formula & space group & system & theory & remark & ionization potential (IP) [eV] \\
\hline
Pb$_2$CdSeTe$_2$ & C2/m, No. 12 & (110) surface plane, thickness t = 12.5 Å & WC & - & 4.75 \\
RbKS & Pnma, No. 62 & (110) surface plane, thickness t = 10.6 Å & HSE & - & 3.53 \\
N$_2$SI$_2$ & P2$_1$/c, No. 14 & 2D sheet, layer number N = 1 & MS1 & - & 5.73 \\
ordered Mg$_{0.5}$Zn$_{0.5}$S$_{0.75}$Te$_{0.25}$ & Cm, No. 8 & (010) surface plane, thickness t = 8.0 Å & GGA-PBEsol & - & 6.02 \\
HfTeHI & R3m & sheet, 1 layer & SCAN & doubtful & 4.49 \\
Zr3TiSe8 & R-3m & sheet, 2 layers & rVV10 & - & 5.57 \\
α-ZrI$_2$ & - & 2D sheet, layer number N = 1 & r2SCAN+D3(BJ) & - & 4.31 \\
Na$_3$LaCl$_6$ & R$\bar{3}$, No. 148 & (11$\bar{2}$0) surface plane, thickness t = 10.5 Å & HSE & - & 7.88 \\
ordered Hf$_{0.75}$Zr$_{0.25}$S$_2$ & - & 2D sheet & HSE & - & 7.04 \\
BaSeS & Cmcm, No. 63 & 2D sheet, 3 layers thick & optB86b-vdW & - & 4.68 \\
RbAgF$_2$ & R$\bar{3}$m, No. 166 & (10$\bar{1}$0) surface plane, thickness t = 4.7 Å & GGA-PBEsol & - & 4.54 \\
In$_2$MnZr$_2$S$_6$ & C2/m, No. 12 & (010) surface plane, thickness t = 16.3 Å & r2SCAN+rVV10 & not the ground state & 5.16 \\
La2NSeF & C2/m & (110) surface, 15.1 Å film & r²SCAN & - & 4.42 \\
ordered Ge$_{0.5}$Si$_{0.5}$O$_2$ & P$\bar{4}$2$_1$m, No. 113 & (001) surface plane, thickness t = 16.7 Å & HSE06@PBE & - & 7.69 \\
SrMoO$_4$ & Cmcm, No. 63 & (100) surface plane, thickness t = 7.6 Å & HSE & - & 8.51 \\
LaYO3 & R-3 & (0001) surface, 10.2 Å film & GGA-PBEsol & - & 2.74 \\
ordered Cd$_{0.4}$Zn$_{0.6}$S$_{0.2}$Te$_{0.8}$ & R3m, No. 160 & (11$\bar{2}$0) surface plane, thickness t = 6.5 Å & r²SCAN & - & 5.64 \\
CsNaPo & P4/nmm, No. 129 & (100) surface plane, thickness t = 5.4 Å & r²SCAN & - & 3.09 \\
CsHSe & - & thin film exposing the (100) face, thickness t ≈ 10 Å (ordered-cell indices) & GGA-PBEsol & - & 4.12 \\
ordered Mg$_{0.4}$Zn$_{0.6}$S$_{0.2}$Se$_{0.8}$ & Imm2, No. 44 & (100) surface plane, thickness t = 8.0 Å & GAM & - & 5.85 \\
KCuCl2 & - & (11-20) film, about 10 Å thick (on the ordered crystal's own axes), with Na for the outermost K & GGA-PBEsol & - & 5.65 \\
LiLuSTe & P3m1 & (11-20) surface, 8.2 Å film & DFT-LDA & - & 5.50 \\
ordered PtSe$_{1.5}$Te$_{0.5}$ & C2/m, No. 12 & 2D sheet, 2 layers thick & mTASK & - & 4.66 \\
BaSrCa$_2$Sb$_2$O & I4mm, No. 107 & (100) surface plane, thickness t = 9.6 Å & r2SCAN+rVV10 & - & 2.62 \\
CuC$_4$N$_2$H$_4$Cl$_2$ & C2/m, No. 12 & 2D sheet, 2 layers thick & BEEF-vdW & - & 5.90 \\
ZrSn2Se6 & P-31m & sheet, 1 layer & DFT-LDA & - & 6.30 \\
BaCu$_2$HfSe$_4$ & I222, No. 23 & (001) surface plane, thickness t = 4.2 Å & GGA-PBEsol & - & 5.41 \\
Mg$_3$N$_2$ & R$\bar{3}$c, No. 167 & (11$\bar{2}$0) surface plane, thickness t = 8.1 Å & HSE & - & 3.28 \\
RbMoTeO6 & P312 & (11-20) surface, 10.7 Å film & TM & - & 7.15 \\
RbTlS & C2/m, No. 12 & (110) surface plane, thickness t = 12.6 Å & HSE & - & 3.98 \\
Sr$_2$Sn & Pnma, No. 62 & (001) surface plane, thickness t = 15.0 Å & r2SCAN+D3(BJ) & - & 2.58 \\
MgCdSeTe & R3m & (11-20) surface, 8.8 Å film & r2SCAN+D3(BJ)-ATM & - & 5.91 \\